According to PBE+D3(BJ), ordered Al0.75Ga0.25N (P3m1, No. 156) (remark: doubtful: it includes the strain energy of another functional's geometry) has an energy of mixing from AlN and GaN in the P63mc structure of 6.416 meV/atom.